{"compound": "(1 1 0) CoMn surface", "space_group": "Pm3̄m", "system": "6.0 Å thick film", "method": "PBEsol", "net magnetic moment μ [μ_B/atom]": 1.96}
{"compound": "CdMnCl₄", "space_group": "C2/m", "system": "ultrathin sheet, 2-layer slab", "method": "r2SCAN", "net magnetic moment μ [μ_B/atom]": 0.83}